First-principles data

gas-phase conversion of WBr5 to W(SiHCl2)Br4 via silylation by SiH2Cl2 with release of HBr; ωB97X-D3(BJ); W-Br distance (reacting bond in the first reactant) 2.39 Å; W-Br Mayer bond order (reacting bond in the first reactant) 1.20; Hirshfeld charge on the W in the first reactant 0.39 e; H-Si distance (reacting bond in the second reactant) 1.47 Å; H-Si Mayer bond order (reacting bond in the second reactant) 0.94
gas-phase protonolysis TS for W(NH2)3Br2 + NH3 → W(NH2)4Br + HBr, on the S = 1/2 spin surface; ωB97X-D3(BJ); W-Br distance (breaking bond) 3.94 Å; W-Br Mayer bond order (breaking bond) 0.08; H-N distance (breaking bond) 1.57 Å; H-N Mayer bond order (breaking bond) 0.20; W-N distance (forming bond) 2.02 Å; W-N Mayer bond order (forming bond) 0.93